{"formula": "CoNiFe14N4", "sg": "I4/mmm", "xc": "DFT (PBE)", "ΔEf [eV atom⁻¹]": -0.03}
{"formula": "GaAl3B2AsP5", "sg": "Cm", "xc": "WC", "remark": "doubtful: it includes the strain energy of another functional's geometry", "ΔEf [eV atom⁻¹]": -0.30}